Calculations on V_{N}-P_{N} in hexagonal gallium nitride (charge 0, spin 1/2, about Cs symmetry, nucleus: Ga with 3 N at 1.96 to 1.97 Å and 1 Ga at 2.65 Å, 3.2 Å from the atom with the most spin) with DD-PBE0 on HSE06 geometries yield a quadrupole coupling eQVzz/h of ⁶⁹Ga of 21.2 MHz and a net spin on the atom (in its Voronoi cell) of 0.107 electrons.